Zr-Al compound Zr3Al (Pm-3m, No. 221), He_i; r²SCAN; binding energy of one added He atom: -2.86 eV; volume that one added He atom takes up: 9.0 Å³; change of the cell's net moment with one He atom added: 0.00 μB